DFT results

formula & system & theory & remark & result \\
\hline
amorphous In-Ga-Zn oxide (In:Ga:Zn = 1:1:4) & O atom (bonded to 1 Ga and 2 Zn; 3.06 Å from the defect) at an O vacancy holding one H (charge -1; as H on metal; the missing O was bonded to 4 Zn; nearest metals Zn at 1.5 Å, Zn at 1.7 Å, In at 2.1 Å, Zn at 2.7 Å and Zn at 3.3 Å) & HSE06 on r2SCAN geometries & such values missed their lab check; a learned potential made the glass; it may ionize in a larger cell; metals trap two of the electrons, and in HSE06 such forms are almost never as stable as charge +1 & quadrupole coupling C_Q of ¹⁷O 5.24 MHz \\
an O vacancy with added F near the interface of amorphous HfO2 on amorphous SiO2 & 0.3 Å into the amorphous HfO2 from interface 1 & HISS & one site in one model; a lower structure may be missing; its depth differs with its charge; not checked against measurements & binding energy (positive if bound) relative to a free F atom (Fermi level at the VBM of amorphous HfO2) 2.56 eV; binding energy (positive if bound) relative to a free F atom (Fermi level at mid-gap of amorphous HfO2) 5.74 eV \\